Within DFT-PBEsol, the band of the Ge-O stretch of OH bonded to Ge (one mode per cell) at the reacting site before the step Ge-O-H* + HfCl4 → Ge-O-HfCl3* + HCl (earlier: GeCl4 binds at O-H and loses Cl as HCl, then H2O replaces the grafted group's Cl with OH, releasing HCl (three times)) on Q³ α-cristobalite SiO₂(101) surface (4.9 SiOH nm⁻²) (in-plane cell area of 1.6 nm²) (remark: not checked against measurements; rough, from few k-points) is found to have an IR band intensity per simulation cell (sum over both field directions parallel to the surface) of 15 km/mol.